Computed values

Calculations on CaMgB8 (space group Pmn21, orthorhombic) (biaxially strained by -1.5% in the (001) plane) with PET-OMat-S (machine-learned potential) yield a mean atomic volume of 9.2 Å³/atom.

Calculations on rutile ZnF2 with HSE06@PBE yield a computed band gap of 5.94 eV. When it is measured, the band gap is 7.0 eV.